Calculated properties

Q: What does G0W0@ωB97X-D3(BJ)//ωB97X-D3(BJ) give for gaseous B(NH2) (name: amidoboron)?
A: The ionization energy of occupied level 1, counted from the highest, degenerate levels grouped is 9.1 eV, the ionization energy of occupied level 2, counted from the highest, degenerate levels grouped is 12.4 eV, the ionization energy of occupied level 3, counted from the highest, degenerate levels grouped is 18.5 eV and the ionization energy of occupied level 4, counted from the highest, degenerate levels grouped is 18.6 eV.

Q: What does G0W0@ωB97X-D3(BJ)//ωB97X-D3(BJ) give for gaseous CHF2OCH3 (name: difluoromethyl methyl ether)?
A: The ionization energy of occupied level 1, counted from the highest, degenerate levels grouped is 12.1 eV, the ionization energy of occupied level 2, counted from the highest, degenerate levels grouped is 13.4 eV, the ionization energy of occupied level 3, counted from the highest, degenerate levels grouped is 14.2 eV, the ionization energy of occupied level 4, counted from the highest, degenerate levels grouped is 15.0 eV, the ionization energy of occupied level 5, counted from the highest, degenerate levels grouped is 15.4 eV and the ionization energy of occupied level 6, counted from the highest, degenerate levels grouped is 15.8 eV.

Task: estimate the G0W0@ωB97X-D3(BJ)//ωB97X-D3(BJ) result for gaseous Si(iPr)F3 (name: trifluoro(isopropyl)silane).
Answer: ionization energy of occupied level 1, counted from the highest, degenerate levels grouped 11.7 eV, ionization energy of occupied level 2, counted from the highest, degenerate levels grouped 13.0 eV, ionization energy of occupied level 3, counted from the highest, degenerate levels grouped 14.3 eV, ionization energy of occupied level 4, counted from the highest, degenerate levels grouped 14.7 eV, ionization energy of occupied level 5, counted from the highest, degenerate levels grouped 15.6 eV and ionization energy of occupied level 6, counted from the highest, degenerate levels grouped 15.6 eV

Q: What does G0W0@ωB97X-D3(BJ)//ωB97X-D3(BJ) give for gaseous TiF3(NH3) (name: amminetrifluorotitanium) (remark: not checked against measurements)?
A: The ionization energy of occupied level 1, counted from the highest, degenerate levels grouped is 7.8 eV, the ionization energy of occupied level 2, counted from the highest, degenerate levels grouped is 13.3 eV, the ionization energy of occupied level 3, counted from the highest, degenerate levels grouped is 13.7 eV, the ionization energy of occupied level 4, counted from the highest, degenerate levels grouped is 14.1 eV, the ionization energy of occupied level 5, counted from the highest, degenerate levels grouped is 14.4 eV and the ionization energy of occupied level 6, counted from the highest, degenerate levels grouped is 14.6 eV.